Compound	Symmetry	System	Theory	Remark	Substitution energy [eV]
Ga2LaPdRh	I-4m2, tetragonal	point defect Au_Pd, 1 of 5 replaced	r2SCAN+SOC	doubtful: it includes the strain energy of another functional's geometry	0.57
stannite Ag2CdGeSe4	I-42m, tetragonal	point defect Zn_Ag, 1 of 8 replaced	HSE06	doubtful: it includes the strain energy of another functional's geometry	-0.06
Ga4GeSe7	Pc, monoclinic	point defect As_Se (site 2 of 7), 1 of 28 replaced	SevenNet-l3i5 (machine-learned potential)	-	0.89
A15 AuV3	Pm-3n, cubic	point defect Na_Au, 1 of 8 replaced	PET-MAD-S 1.6 (machine-learned potential)	-	4.22
CV2	P-3m1, trigonal	point defect Ru_V, 1 of 18 replaced	r2SCAN	-	1.00
RbTlS5	Cm	Te substituting for S (site 3 of 3), 1 in 20	LAK	doubtful: it includes the strain energy of another functional's geometry	0.25
Ca2LaSe3	P-3m1, trigonal	point defect P_Se (next to 3 Ca and 3 La), 1 of 12 replaced	PET-OMAD-S (machine-learned potential)	-	0.65
S5Se3Sn3W	Cm, monoclinic	point defect As_S (site 1 of 3), 1 of 10 replaced	PBEsol	doubtful: the cell isn't fully relaxed	1.52
rock-salt InN	-	point defect Mg_In, 1 of 16 replaced	vdW-DF2	-	-1.79
CoIn5Sc	P4/mmm, tetragonal	point defect Ni_Co, 1 of 4 replaced	r2SCAN	-	-0.52
Ti2GeN	R-3m	Ga substituting for Ge, 1 in 7	HSE06	-	-0.29
Ga2MnZn	P4/mmm, tetragonal	point defect Re_Mn, 1 of 8 replaced	MACE-MPA-0 (machine-learned potential)	-	0.85
Cd2O3Zn	Imm2, orthorhombic	point defect Sb_Cd, 1 of 10 replaced	r2SCAN	-	0.86
AlMn	Pm-3m, cubic	point defect Ag_Al, 1 of 16 replaced	PET-OMat-S (machine-learned potential)	-	1.97
Al4TaTi	Cmcm, orthorhombic	point defect Ag_Ti, 1 of 6 replaced	LAK	doubtful: it includes the strain energy of another functional's geometry	2.26
Ca2AuZn2As3	P63/mmc	P substituting for As (3-fold site), 1 in 18	PBEsol	-	-0.30
BaLa2S5Zn	I4/mcm, tetragonal	point defect Ce_La, 1 of 8 replaced	HSE06	doubtful: it includes the strain energy of another functional's geometry	-0.46
Cr3Ir	Pm-3n	Ru substituting for Cr, 1 in 24	r2SCAN+rVV10	-	-0.02
γ-AlTi	-	point defect Sn_Ti, 1 of 16 replaced	r2SCAN	-	1.08
CrIr3	Pm-3m, cubic	vanadium incorporated on the chromium sublattice, 1 of 8 replaced	r2SCAN	-	-0.98
Ga3InP2Sb2	P-4m2, tetragonal	point defect Ge_Ga (next to 4 Sb), 1 of 12 replaced	HSE06	-	1.41
In7Pd3	Im-3m, cubic	point defect Au_Pd, 1 of 12 replaced	HSE06	doubtful	1.02
BrK5O2Pd	P4/mmm, tetragonal	point defect Sr_K (10-fold site), 1 of 20 replaced	r2SCAN	-	-0.46
Cd2GeAs4	Pnma	Hf substituting for Cd, 1 in 8	r2SCAN	doubtful	0.23
BaCuGa2Pd	Cmme, orthorhombic	point defect Au_Pd, 1 of 6 replaced	PET-OMat-S (machine-learned potential)	-	0.36
BeGeNa2Se4	I-4, tetragonal	point defect Al_Ge, 1 of 4 replaced	SevenNet-0 (machine-learned potential)	-	-1.21
Ti2NbSn	Fm-3m	Al substituting for Sn, 1 in 8	r2SCAN	-	0.12
Ba2BiTaO6	C2/m	Lu substituting for Ba, 1 in 6	PBEsol	-	0.55
Hf3SSe7Zr	P3m1, trigonal	point defect Te_Se (site 7 of 7), 1 of 21 replaced	rVV10	-	0.86
F5Fr4Tl	I4, tetragonal	point defect Cl_F (5-fold site), 1 of 15 replaced	r2SCAN	-	1.77
AlAs6Ga2In3	P2, monoclinic	point defect Pb_In (site 2 of 2), 1 of 6 replaced	r2SCAN+rVV10+SOC	doubtful: it includes the strain energy of another functional's geometry	1.55
Ta3B2	P4/mbm	In substituting for Ta (12-fold site), 1 in 18	PBEsol	-	2.40